Computed values

zinc-blende GeSi, interstitial Cu atom / r2SCAN with HSE06 band edges (remark: a lower state may be missing; less sure for a partly filled d or f shell; may be too deep; only probably shallow) / transition level above valence band (+1/0): 0.90 eV / transition level below conduction band (+1/0): 0.19 eV
anatase TiO2, Mn replacing Ti, in its lowest form at each charge / r²SCAN (remark: not checked against measurements) / transition level above valence band (0/-1): 2.13 eV / pressure coefficient of the transition level's height above the valence band (0/-1): 28 meV/GPa / pressure coefficient of the transition level's depth below the conduction band (0/-1): -31 meV/GPa
β-Si3N4 (P63/m, no. 176), Ge replacing N, in its lowest form at each charge / HSE06 (remark: its two charges lie on unlike sites or axes; not checked against measurements) / transition level above valence band (+1/-1): 3.10 eV / pressure coefficient of the transition level's height above the valence band (+1/-1): -13 meV/GPa / pressure coefficient of the transition level's depth below the conduction band (+1/-1): 26 meV/GPa
4H-SiC, Cl replacing C neighboring an interstitial O atom, in its lowest form at each charge / DD-r2SCAN (remark: its two charges lie on unlike sites or axes; not checked against measurements) / transition level above valence band (+3/+1): 0.67 eV / pressure coefficient of the transition level's height above the valence band (+3/+1): -5 meV/GPa / pressure coefficient of the transition level's depth below the conduction band (+3/+1): 8 meV/GPa
GaN, As replacing N neighboring As replacing N, in its lowest form at each charge / DD-r2SCAN (remark: not checked against measurements) / transition level above valence band (+1/0): 1.55 eV / pressure coefficient of the transition level's height above the valence band (+1/0): 8 meV/GPa / pressure coefficient of the transition level's depth below the conduction band (+1/0): 30 meV/GPa
orthorhombic GeAsSe (Pnna, no. 52), interstitial P atom / HSE06 (remark: a lower state may be missing; the guest may have taken a host atom's site; a charge may not be stable; this method missed its lab check) / transition level above valence band (+3/+2): 0.22 eV / transition level below conduction band (+3/+2): 2.09 eV
N on W's site in free-standing monolayer WSi2N4 / rev-vdW-DF2 (remark: such values missed their lab check) / transition level above valence band (-1/-2): 2.24 eV / transition level below conduction band (-1/-2): -0.16 eV / transition level relative to the vacuum level (-1/-2): -3.10 eV
bismuth adatom on free-standing single-layer 1T-PtS2 / HSE06 (remark: depends on the cell's size; such values missed their lab check) / transition level above valence band (+1/0): 1.17 eV / transition level below conduction band (+1/0): 1.51 eV / transition level relative to the vacuum level (+1/0): -5.84 eV